| Compound | Space group | System | Theory | Remark | Result | experiment |
|---|---|---|---|---|---|---|
| ScAgPtO4 | Imma | neutral O vacancy (next to 1 Ag, 2 Pt and 1 Sc), 28-atom cell, from the pure elements | LDA | doubtful: it includes the strain energy of another functional's geometry | formation energy 2.96 eV | - |
| Ir2PdSn4 | R-3m, #166 | (10-11) surface plane, film 3.6 angstroms in thickness | HSE06 | doubtful: it includes the strain energy of another functional's geometry | surface energy 0.96 J/m² | - |
| TiCo4Au | F-43m, #216 | copper incorporated on the gold sublattice, 1-in-4 replacement | PET-OMat-S (machine-learned potential) | - | substitution energy 0.35 eV | - |
| tricobalt nitride (Co3N) | P6_322, #182 | hydrogen incorporated on the nitrogen sublattice, 1-in-6 replacement | PBEsol | - | substitution energy 0.37 eV | - |
| GeSi5C2 | P3m1 | - | LDA | - | density of states within about 0.4 eV of the Fermi level 0.203 states/eV per atom | - |
| Ba5Nb4O15 | P-3m1, #164 | - | HSE06 | - | lattice constant a 5.792 Å; lattice constant c 11.81 Å | a = 5.788, c = 11.778 Å (5H) |
| Mg2NiAg | Fm-3m, #225 | (110) surface plane, film 8.9 angstroms in thickness | HSE06 | doubtful: it includes the strain energy of another functional's geometry | surface energy 1.02 J/m² | - |
| ZrNi4Ag | F-43m, #216 | - | PBEsol | - | density of states within about 0.4 eV of the Fermi level 0.762 states/eV per atom | - |